DFT results

CuAl4 (R-3m), on the lattice of AgAl4
functional: rev-vdW-DF2
density of states within about 0.2 eV of the Fermi level: 0.415 states/eV per atom

monoclinic NbAl₅ (No. 8)
functional: r2SCAN+D3(BJ)+SOC
density of states within about 0.2 eV of the Fermi level: 0.352 states/eV per atom

trigonal ZrPtS₃Te (No. 156), biaxially strained by -1% in the (0001) plane
functional: DFT (LDA)
density of states within about 0.2 eV of the Fermi level: 0.249 states/eV per atom
energy relative to the unstrained cell: 2.150 meV/atom
mean in-plane stress, positive in tension: -1.514 GPa

delafossite PdCoO₂ (No. 166), biaxially strained by -0.8% in the (10-10) plane
functional: optB88-vdW
density of states within about 0.2 eV of the Fermi level: 0.168 states/eV per atom
mean Fermi velocity: 5.129 10⁵ m/s
energy relative to the unstrained cell: 1.941 meV/atom
mean in-plane stress, positive in tension: -3.740 GPa